Calculated properties

compound  symmetry  system  method  remark  result  experiment
Ti₅TaN₆  C2/m  (131) facet  DFT (r2SCAN)  on (131), O next to Ta, H to N  H₂O dissociated-state energy with the fragments next to each other (r2SCAN meta-GGA) -0.89 eV  -
ilmenite LiNbO₃  -  Sᵢ center  the study of a defect in HSE06 (with r2SCAN's lattice and size correction)  -  donor ionisation energy EC − ED calculated with HSE06 2.44 eV; acceptor transition level of the defect above the valence band maximum (HSE06) 4.40 eV; depth of the deepest CTL from the closest band edge (HSE06 hybrid functional) 2.68 eV  -
Cd₂SiS₄  I4̄  (001) facet  DFT (r2SCAN)  -  surface energy 0.52 J m⁻²  -
Cd₁₂Zn₃GeSe₁₆  I4̄3m  -  r2SCAN+rVV10  -  bulk modulus B0 55 GPa  -
B3 MgO  -  -  an optimally tuned hybrid  -  calculated energy band gap 6.93 eV  MgO (Fm-3m): band gap = 7.7 eV (approximate)
ternary skutterudite Rh₂Ge₃S₃  R3̄  -  DFT (r2SCAN)  -  G 77 GPa; elastic modulus 190 GPa  -
NiCu₃  Pm3̄m  -  BEEF-vdW  -  formation energy 0.02 eV atom⁻¹  -
Cu₆AuGe  P6̄m2  (0001) facet  DFT (r2SCAN)  -  surface energy 1.22 J m⁻²  -
Ca₂NiPtP₂  Pmc2₁  Bᵢ center  DFT (r2SCAN)  -  B binding energy (one added atom) -1.60 eV; relaxation volume Ω_rel of an interstitial boron atom 19.2 Å³; M_tot(host cell + one B atom) − M_tot(host cell) 0.00 Bohr magnetons  -
BaSnF₆  R3̄  -  r2SCAN+rVV10  -  G 29 GPa; elastic modulus 74 GPa  -
ordered Hg₀.₅Cd₀.₅Te  P4̄m2  -  DFT (r2SCAN)  -  ρ 6.67 g cm⁻³; signed distance to the hull of all other phases (positive above) 5 meV/atom; cohesive energy 1.90 eV atom⁻¹  -
YCuGe  P6₃/mmc  -  DFT (r2SCAN)  -  volume 19.1 Å^3/atom  -